Compound  Symmetry  Case  Functional  Remark  Result
bixbyite In2O3  Ia-3, No. 206  magnesium incorporated on the indium sublattice paired with an indium vacancy defect (MgIn–VIn), 6-fold O-coordinated In site (mean distance 2.18 Å) and 6-fold O-coordinated In site (mean distance 2.19 Å), total magnetic moment 4 μB for q = +2 and 3 μB for q = +1  DD-r2SCAN  the same atoms are lower as another defect; the host also self-traps holes; such barriers missed their lab check, and real ones can be far lower  hole capture barrier Eb (classical, CCD, initial charge state q = +1) 0.00 eV; hole capture barrier from Marcus theory (initial charge state +1) 0.00 eV
alpha-quartz SiO2  -  hafnium incorporated on the silicon sublattice paired with an interstitial fluorine atom (Hf_Si–F_i), total magnetic moment 0 μB for q = +1 and 1 μB for q = 0, metastable configuration at q = 0  DD-r2SCAN  it has rearranged away from the named sites; the same atoms are lower as another defect; a lower electronic state was found; one vibration describes it poorly; such barriers missed their lab check, and real ones can be far lower  hole capture barrier Eb (classical, CCD, initial charge state q = 0) 0.58 eV
ordered Hf0.5Zr0.5O2  Pc, No. 7  rhodium incorporated on the hafnium sublattice (RhHf), spin state with total moment 1 μB for defect charge 0 and 0 μB for defect charge -1  HSE  such barriers missed their lab check, and real ones can be far lower  Eb,n (classical, CC diagram, q = 0 before capture) 2.15 eV; Marcus barrier height for electron trapping at the defect with charge 0 2.17 eV
α-Al2O3  R-3c  interstitial Cu, net spin 2 μB at charge +3 and 1 μB at charge +2  DD-r2SCAN  such barriers missed their lab check, and real ones can be far lower  hole capture barrier Eb (classical, CCD, initial charge state q = +2) 0.03 eV; hole capture barrier from Marcus theory (initial charge state +2) 0.02 eV
3C-SiC  -  zinc incorporated on the silicon sublattice (ZnSi), spin state with total moment 2 μB for defect charge 0 and 1 μB for defect charge -1  DD-r2SCAN  the carrier changes its orbital on the way; from an extrapolated curve; such barriers missed their lab check, and real ones can be far lower  Eb,n (classical, CC diagram, q = 0 before capture) 1.29 eV; hole capture barrier Eb (classical, CCD, initial charge state q = -1) 0.50 eV
cubic Y2O3  Ia-3  vacancy of Y, on the Y site with 6 O neighbours at a mean 2.28 Å, net spin 1 μB at charge -2 and 0 μB at charge -3  r²SCAN  one charge is never the lowest (negative U); such barriers missed their lab check, and real ones can be far lower  Eb,n (classical, CC diagram, q = -2 before capture) 1.51 eV
rutile TiO2  P4_2/mnm, No. 136  gold incorporated on the titanium sublattice (AuTi), spin moment 1 μB at q = 0, 0 μB at q = -1, metastable structure at q = 0 and -1  HSE  one charge is never the lowest (negative U); depends on the cell's size; a lower state was found; such barriers missed their lab check, and real ones can be far lower  Eb,n (classical, CC diagram, q = 0 before capture) 0.28 eV; Marcus barrier height for electron trapping at the defect with charge 0 0.22 eV
rhombohedral LaAlO3  R-3c, No. 167  lanthanum vacancy defect (VLa), spin state with total moment 2 μB for defect charge -1 and 1 μB for defect charge -2  HSE  the carrier changes its orbital on the way; from an extrapolated curve; such barriers missed their lab check, and real ones can be far lower  hole capture barrier Eb (classical, CCD, initial charge state q = -2) 0.04 eV; hole capture barrier from Marcus theory (initial charge state -2) 0.05 eV